[r²SCAN] Ni_Al at the (211) twin boundary in θ-CuAl2, 1.36 solutes per nm² of boundary (remark: not checked against measurements; may include another fault beside the boundary): segregation energy relative to the equivalent site in bulk CuAl2 (negative if bound), most stable site = -0.76 eV